Formula; Space group; System; Method; Remark; Result; measured
Zn2HfO4; Pbam; (010) surface, 4.8 Å film; HSE06; -; computed band gap 4.5 eV; -
SrS₃; P4̄2₁m; (100)-oriented surface, 6.7 Å thick layer; HSE06; -; "mean nearest-neighbour distance 2.284 Å; z_max − z_min of the slab's atomic positions 5.801 Å; minimum nearest-neighbour distance 2.036 Å"; -
La₂Ir₄AlSn₃; P4̄m2; neutral Hᵢ defect, 30-atom simulation cell, with respect to the elemental phases; PBEsol; -; formation energy E_f -0.4 eV; -
pašavaite (Pd₃Pb₂Te₂); -; neutral V_Pd defect (9-fold site), 28-atom simulation cell, with respect to the elemental phases; HSE06; doubtful: it includes the strain energy of another functional's geometry; formation energy E_f 1.3 eV; -
Hf₆PtSe₂; P6̄2m; (101̄0)-oriented surface, 12.8 Å thick layer; HSE06; -; density of states N(E) averaged over approximately EF ± 0.2 eV 0.533 states/eV per atom; -
Cu₂MnSiS₄; I4̄2m; (100)-oriented surface, 13.2 Å thick layer; PBEsol; -; surface formation energy 1.0 J/m^2; -
Ga2Al3BN6; R3; Fe substituting for Ga (site 2 of 2), 1 in 8; PBEsol+SOC; -; "total magnetization of the cell 4.997 μB; highest spin moment of any atom 3.676 μB; magnitude of the largest atomic orbital magnetic moment 0.024 μB"; -
Rh₂Cd₅; Pbam; neutral V_Cd defect (site 3 of 3), calculated in a cell of 28 atoms; PBEsol; -; density of states N(E) averaged over approximately EF ± 0.4 eV 0.370 states/eV per atom; -
MgSc₂SnN₄; Pmm2; neutral V_N defect (next to 2 Mg, 2 Sc and 1 Sn), 32-atom simulation cell, with respect to the elemental phases; MACE-MPA-0 (machine-learned potential); -; formation energy E_f 1.4 eV; -
AlGe₁₃C₂; Cm; middle pair; HSE06; -; density of states N(E) averaged over approximately EF ± 0.4 eV 0.130 states/eV per atom; -
CaAg₂GeSi; I4mm; neutral Si_Ge defect, 25-atom simulation cell, with respect to the elemental phases; PBEsol; -; formation energy E_f 0.0 eV; -
MgCd₃Ti₄N₈; P1; -; PET-OMat-S+D3(BJ) (machine-learned potential); doubtful: the cell and its end members may not have kept one structure; ΔE_mix vs. Pna21 CdTiN₂ and Pna21 MgTiN₂ 17.61 meV/atom; -
ScPd₅Si; P4/mmm; In_Si defect, 1 in every 4 substituted; BEEF-vdW; doubtful: it includes the strain energy of another functional's geometry; substitutional energy 1.8 eV; -
Ca3Zn; Cmcm; neutral B interstitial, 24-atom cell, Ca-rich; TM; doubtful: it includes the strain energy of another functional's geometry; formation energy E_f 1.1 eV; -
MgPd6Ga8; -; (10-11) film, about 12 Å thick (on the ordered crystal's own axes); LDA; -; density of states N(E) averaged over approximately EF ± 0.2 eV 0.301 states/eV per atom; -
Ba₃Sr; Cmcm; (001)-oriented surface, 13.7 Å thick layer; r2SCAN+SOC; -; work function 2.4 eV; -
BaCu; R3̄m; La_Ba defect, 1 in every 14 substituted; LDA; -; density of states N(E) averaged over approximately EF ± 0.4 eV 0.804 states/eV per atom; -
Ba₃CaZn₂N₂Sb₂; Pm; -; optB88-vdW; -; me* 0.82 m0; -
CaZn₂Si₂; I4/mmm; (100)-oriented surface, 6.3 Å thick layer; PBEsol; -; surface formation energy 1.0 J/m^2; -
Be₂SnSiP₄; I4̄; (100)-oriented surface, 10.5 Å thick layer; SCAN+rVV10; doubtful: it includes the strain energy of another functional's geometry; surface formation energy 1.3 J/m^2; -
TiCo₄Ge₆; -; (100) surface slab, thickness t ≈ 9 Å (ordered-cell indices), Ir substitution at the outermost Co sites; PBEsol; -; density of states N(E) averaged over approximately EF ± 0.2 eV 0.650 states/eV per atom; -
In₃Se₂S₂; C2/m; (010)-oriented surface, 5.8 Å thick layer; r2SCAN; -; work function 5.6 eV; -
NaAuC₂; P4/mmm; (110)-oriented surface, 7.9 Å thick layer; HSEsol; -; computed band gap 2.4 eV; -
Mg₂Pd₅Au₅; C2/m; neutral V_Au defect (next to 3 Au, 2 Mg and 7 Pd), calculated in a cell of 36 atoms; r2SCAN; -; density of states N(E) averaged over approximately EF ± 0.4 eV 0.372 states/eV per atom; -
MnNi₄Si₅Ge; Cm; -; r2SCAN+rVV10; doubtful: it includes the strain energy of another functional's geometry; ΔE_mix vs. I4̄2m MnNi₄Ge₆ and I4̄2m MnNi₄Si₆ 4.243 meV/atom; -
MgRh₂BiO₆; R3; F_O defect (3-fold site), 1 in every 24 substituted; r2SCAN+rVV10; -; density of states N(E) averaged over approximately EF ± 0.4 eV 0.267 states/eV per atom; -
Y₅Ir₂; C2/c; (001)-oriented surface, 3.5 Å thick layer; r2SCAN; -; "mean nearest-neighbour distance 2.697 Å; z_max − z_min of the slab's atomic positions 3.278 Å; minimum nearest-neighbour distance 2.662 Å"; -
MnNi₃; P6₃/mmc; (0001)-oriented surface, 8.1 Å thick layer; HISS; -; computed band gap 0.0 eV; bulk MnNi3 (ordered fcc, Pm-3m): band gap = 0 eV (metallic, no gap)
BaSrZn₂; R3m; neutral V_Zn defect (site 1 of 2), 28-atom simulation cell, with respect to the elemental phases; MACE-MPA-0 (machine-learned potential); -; formation energy E_f 0.8 eV; -
Ga₆Ge₅; R3̄c; neutral Gaᵢ defect, 44-site supercell, μ_Ga at the Ga-rich limit; SCAN; doubtful: it includes the strain energy of another functional's geometry; formation energy E_f 1.7 eV; -
Ag₁₆SiGe; C2/m; -; r2SCAN; -; E_form 0.1 eV/atom; -
MnFePd2Ni4; Pmm2; Cd substituting for Pd (next to 2 Fe, 2 Mn, 6 Ni and 2 Pd), 1 in 8; GAM; -; "density of states N(E) averaged over approximately EF ± 0.4 eV 0.728 states/eV per atom; spin polarization P close to the Fermi level -55.07 %; total magnetization of the cell 39.33 μB; highest spin moment of any atom 3.696 μB"; -